a learned potential, harmonic, on a structure that the potential relaxed and DFT didn't gives BaCuSi (P63/mmc) a lowest optical phonon at Γ (negative if imaginary) by a learned potential of 64 cm⁻¹, a highest phonon at Γ without the LO shift by a learned potential of 261 cm⁻¹, a lowest phonon among the waves that double the cell (negative if imaginary) by a learned potential of 39 cm⁻¹, a most imaginary phonon (negative, or 0 if there is none) by a learned potential of 0 cm⁻¹, a top of the phonon spectrum by a learned potential of 266 cm⁻¹ and a mean phonon frequency by a learned potential of 139 cm⁻¹.

a learned potential, harmonic, on a structure that the potential relaxed and DFT didn't predicts that monoclinic In5Te6 (C2/m) has a lowest optical phonon at Γ (negative if imaginary) by a learned potential of 45 cm⁻¹, a highest phonon at Γ without the LO shift by a learned potential of 145 cm⁻¹, a lowest phonon among the waves that double the cell (negative if imaginary) by a learned potential of 30 cm⁻¹, a most imaginary phonon (negative, or 0 if there is none) by a learned potential of 0 cm⁻¹, a top of the phonon spectrum by a learned potential of 147 cm⁻¹ and a mean phonon frequency by a learned potential of 89 cm⁻¹.

a learned potential, harmonic, on a structure that the potential relaxed and DFT didn't predicts that In3GaO6 (R-3) has a lowest optical phonon at Γ (negative if imaginary) by a learned potential of 106 cm⁻¹, a highest phonon at Γ without the LO shift by a learned potential of 698 cm⁻¹, a lowest phonon among the waves that double the cell (negative if imaginary) by a learned potential of 77 cm⁻¹, a most imaginary phonon (negative, or 0 if there is none) by a learned potential of 0 cm⁻¹, a top of the phonon spectrum by a learned potential of 702 cm⁻¹ and a mean phonon frequency by a learned potential of 352 cm⁻¹.

a learned potential, harmonic, on a structure that the potential relaxed and DFT didn't gives rhombohedral PbS2 (R-3m) a lowest optical phonon at Γ (negative if imaginary) by a learned potential of 20 cm⁻¹, a highest phonon at Γ without the LO shift by a learned potential of 295 cm⁻¹, a lowest phonon among the waves that double the cell (negative if imaginary) by a learned potential of 12 cm⁻¹, a most imaginary phonon (negative, or 0 if there is none) by a learned potential of 0 cm⁻¹, a top of the phonon spectrum by a learned potential of 297 cm⁻¹ and a mean phonon frequency by a learned potential of 174 cm⁻¹.

a learned potential, harmonic, on a structure that the potential relaxed and DFT didn't gives tetragonal Al2GeTe (I-42d) a lowest optical phonon at Γ (negative if imaginary) by a learned potential of 74 cm⁻¹, a highest phonon at Γ without the LO shift by a learned potential of 397 cm⁻¹, a lowest phonon among the waves that double the cell (negative if imaginary) by a learned potential of 56 cm⁻¹, a most imaginary phonon (negative, or 0 if there is none) by a learned potential of 0 cm⁻¹, a top of the phonon spectrum by a learned potential of 411 cm⁻¹ and a mean phonon frequency by a learned potential of 207 cm⁻¹.

a learned potential, harmonic, on a structure that the potential relaxed and DFT didn't predicts that Hf6CoBi2 (P-62m) has a lowest optical phonon at Γ (negative if imaginary) by a learned potential of 68 cm⁻¹, a highest phonon at Γ without the LO shift by a learned potential of 206 cm⁻¹, a lowest phonon among the waves that double the cell (negative if imaginary) by a learned potential of 47 cm⁻¹, a most imaginary phonon (negative, or 0 if there is none) by a learned potential of 0 cm⁻¹, a top of the phonon spectrum by a learned potential of 225 cm⁻¹ and a mean phonon frequency by a learned potential of 116 cm⁻¹.